Simulation summary

With DFT (r2SCAN), we obtain for SrAu4Zn6 (space group P-6m2) an elastic stiffness constant C11 of 115 GPa, an elastic stiffness constant C12 of 88.9 GPa, an elastic stiffness constant C13 of 79.6 GPa, an elastic stiffness constant C33 of 129 GPa and an elastic stiffness constant C44 of 23.1 GPa.
With DFT (r2SCAN), we obtain for AlTiSc2O (space group P4/mmm) an elastic stiffness constant C11 of 204 GPa, an elastic stiffness constant C12 of 48.6 GPa, an elastic stiffness constant C13 of 76.9 GPa, an elastic stiffness constant C33 of 234 GPa, an elastic stiffness constant C44 of 77.5 GPa and an elastic stiffness constant C66 of 65.0 GPa.
With DFT (r2SCAN), we obtain for Ti6O (space group Cmmm) an elastic stiffness constant C11 of 230 GPa, an elastic stiffness constant C12 of 73.0 GPa, an elastic stiffness constant C13 of 51.7 GPa, an elastic stiffness constant C22 of 288 GPa, an elastic stiffness constant C23 of 73.6 GPa and an elastic stiffness constant C33 of 303 GPa.
With DFT (r2SCAN), we obtain for Pt5Y2B (space group Cm) an elastic stiffness constant C44 of 35.6 GPa, an elastic stiffness constant C55 of 47.5 GPa, an elastic stiffness constant C66 of 34.3 GPa, an elastic stiffness constant C15 of -5.2 GPa, an elastic stiffness constant C25 of -6.3 GPa and an elastic stiffness constant C35 of -26.1 GPa.
Calculations on C8H14O4 (space group P1) with r2SCAN+rVV10 yield an elastic stiffness constant C24 of 1.7 GPa, an elastic stiffness constant C25 of 5.7 GPa, an elastic stiffness constant C26 of 1.7 GPa, an elastic stiffness constant C34 of 4.2 GPa, an elastic stiffness constant C35 of 4.2 GPa and an elastic stiffness constant C36 of 6.3 GPa.
Calculations on Rh6FeMg5 (space group Immm) with DFT (r2SCAN) yield an elastic stiffness constant C44 of 85.6 GPa, an elastic stiffness constant C55 of 55.2 GPa and an elastic stiffness constant C66 of 85.6 GPa.
Calculations on Y8AsP4S3 (space group R-3m) with DFT (r2SCAN) yield an elastic stiffness constant C11 of 172 GPa, an elastic stiffness constant C12 of 44.4 GPa, an elastic stiffness constant C13 of 58.8 GPa, an elastic stiffness constant C33 of 154 GPa, an elastic stiffness constant C44 of 77.5 GPa and an elastic stiffness constant C14 of -20.6 GPa.
With DFT (r2SCAN), we obtain for CrB-type NbB (space group Cmcm) an elastic stiffness constant C44 of 199 GPa, an elastic stiffness constant C55 of 254 GPa and an elastic stiffness constant C66 of 218 GPa.
Calculations on ScZnGa (space group P63mc) with DFT (r2SCAN) yield an elastic stiffness constant C11 of 196 GPa, an elastic stiffness constant C12 of 59.3 GPa, an elastic stiffness constant C13 of 39.7 GPa, an elastic stiffness constant C33 of 158 GPa and an elastic stiffness constant C44 of 82.6 GPa.
Calculations on Ni2LaP2 (space group I4/mmm) with DFT (r2SCAN) yield an elastic stiffness constant C11 of 241 GPa, an elastic stiffness constant C12 of 49.4 GPa, an elastic stiffness constant C13 of 90.5 GPa, an elastic stiffness constant C33 of 89.4 GPa, an elastic stiffness constant C44 of 69.7 GPa and an elastic stiffness constant C66 of 53.5 GPa.
Calculations on ZnBi2F12 (space group P-1) with r2SCAN+rVV10 yield an elastic stiffness constant C11 of 49.5 GPa, an elastic stiffness constant C12 of 16.2 GPa, an elastic stiffness constant C13 of 14.4 GPa, an elastic stiffness constant C22 of 66.9 GPa, an elastic stiffness constant C23 of 20.8 GPa and an elastic stiffness constant C33 of 44.1 GPa.
With DFT (r2SCAN), we obtain for Zn2AuPtMg2Sc2 (space group P-4m2) an elastic stiffness constant C11 of 170 GPa, an elastic stiffness constant C12 of 38.7 GPa, an elastic stiffness constant C13 of 84.3 GPa, an elastic stiffness constant C33 of 122 GPa, an elastic stiffness constant C44 of 66.5 GPa and an elastic stiffness constant C66 of 21.2 GPa.
Calculations on FeNaCl4 (space group P212121) with r2SCAN+U+rVV10 yield an elastic stiffness constant C44 of 6.8 GPa, an elastic stiffness constant C55 of 7.9 GPa and an elastic stiffness constant C66 of 8.0 GPa.
Calculations on LiO2 (space group P21/c) with DFT (r2SCAN) yield an elastic stiffness constant C46 of 7.4 GPa.
With DFT (r2SCAN), we obtain for Pt2HfMg (space group Fm-3m) an elastic stiffness constant C11 of 203 GPa, an elastic stiffness constant C12 of 155 GPa and an elastic stiffness constant C44 of 71.3 GPa.
Calculations on KCuPO4·H2O (space group P21/c) with DFT (r2SCAN) yield an elastic stiffness constant C46 of -4.9 GPa.